otherwise H-terminated Si(001)-2×1, gain peak (mostly the symmetric Si-H stretch of SiH2 bonded to Cl and Sn) in the infrared difference spectrum (after less before, reacting groups only, field normal to the surface, 20 cm-1 line width) of the step SiH2Cl2(g) → SiH2Cl* + Cl* (at the two atoms of one dimer (bare Si and bare Sn)), 2.4 nm² cell | r2SCAN+rVV10 (remark: not checked against measurements; the product may have lower forms) | IR band strength gained per cell, quoted for a single line with the same peak height: 12 km/mol
α-cristobalite SiO2(101) with 4.9 single silanols per nm², gain peak (mostly the bend of OH bonded to Si; the higher in wavenumber of 2 such) in the infrared difference spectrum (after less before, reacting groups only, field normal to the surface, 20 cm-1 line width) of the step O-H* + SiMe3(NC4H8) → O-SiMe2(NC4H8)* + CH4, 1.6 nm² cell | r2SCAN+rVV10 (remark: not checked against measurements; the product may have lower forms) | IR band strength gained per cell, quoted for a single line with the same peak height: 29 km/mol